Computed values

1. orthorhombic ordered Sn0.5Si0.5O2 in Cmmm, No. 65, +4.5% shear, axes [001] and [010]: GGA-PBEsol (remark: without LO-TO splitting) highest optical phonon frequency at Γ 827 cm⁻¹